| compound | symmetry | functional | remark | formation energy per atom [eV atom⁻¹] |
|---|---|---|---|---|
| Zn5MnPt6 | Immm, orthorhombic | SevenNet-0 (machine-learned potential) | not the ground state | -0.53 |
| RuPd2Pt6 | Immm, orthorhombic | AM05 | doubtful: it includes the strain energy of another functional's geometry | 0.03 |
| Mn5Ru | Amm2 | MACE-MPA-0 (machine-learned potential) | - | -0.03 |
| Ga6PAs5 | R3, rhombohedral | DFT (r2SCAN) | - | -0.45 |
| Pb2CdSnSe4 | R-3m, rhombohedral | WC | doubtful: it includes the strain energy of another functional's geometry | -0.49 |
| HfNbIr6 | Fm-3m, cubic | DFT (r2SCAN) | - | -0.80 |
| SnBi2ZrO6 | R3, rhombohedral | DFT (r2SCAN) | - | -1.91 |
| MnCu14Sn | P4/mmm, tetragonal | MACE-MPA-0 (machine-learned potential) | - | 0.04 |